## Mn$_{2}$S$_{6}$Sn (C2/m), v$_{S}$[0] defect (next to 1 Mn and 2 Sn), 27-atom supercell
BEEF-vdW results
remark: doubtful: the moment doesn't fit the electron count, so bands are partly filled on this k-mesh
computed energy gap between occupied and unoccupied states: 0.000 eV

## Rb2ZnGeSe4 (I-42m), P substituting for Se, 1 in 16
BEEF-vdW results
computed energy gap between occupied and unoccupied states: 0.358 eV

## CdNa$_{2}$Sb$_{2}$Yb (Pmc2$_{1}$)
PBEsol results
remark: doubtful
computed energy gap between occupied and unoccupied states: 0.000 eV

## CuOSeY (P4/nmm), Ni$_{Cu}$ defect, 1 in every 8 substituted
HSE06 results
computed energy gap between occupied and unoccupied states: 2.191 eV
total spin magnetic moment of the cell: 1 μ_B
largest atomic spin magnetic moment: 0.916 μ_B

## CuC2N3 (Cmcm), Ir substituting for Cu, 1 in 6
HSE06+D3(BJ) results
computed energy gap between occupied and unoccupied states: 1.052 eV
total spin magnetic moment of the cell: 2 μ_B
largest atomic spin magnetic moment: 1.448 μ_B

## WMo3S4Te4 (Pmm2), neutral S vacancy (next to 3 Mo), 24-atom cell
LDA results
computed energy gap between occupied and unoccupied states: 0.053 eV

## Pb$_{3}$S$_{2}$Se (P4/mmm)
LDA results
computed energy gap between occupied and unoccupied states: 0.169 eV

## PtS$_{7}$Sn$_{3}$Te (R3m), Cr$_{Pt}$ defect, 1 in every 4 substituted
SOGGA results
remark: doubtful: the moment doesn't fit the electron count, so bands are partly filled on this k-mesh
computed energy gap between occupied and unoccupied states: 0.000 eV

## CdMgTe$_{2}$ (Pmn2$_{1}$), v$_{Cd}$[0] defect, 32-atom supercell
HSE06 results
remark: doubtful: the run may have ended in a false, metastable or unconverged electronic or spin state
computed energy gap between occupied and unoccupied states: 0.000 eV

## Hg$_{4}$SSe$_{3}$ (Pmm2), As$_{Se}$ defect (site 1 of 2), 1 in every 12 substituted
TM results
computed energy gap between occupied and unoccupied states: 0.000 eV

## β-MoSi$_{2}$ (P6$_{2}$22), Re$_{Si}$ defect, 1 in every 18 substituted
HSE06 results
computed energy gap between occupied and unoccupied states: 0.000 eV

## Pb$_{2}$SeTe (P2/m), S$_{Se}$ defect (site 2 of 2), 1 in every 6 substituted
PBEsol results
computed energy gap between occupied and unoccupied states: 0.261 eV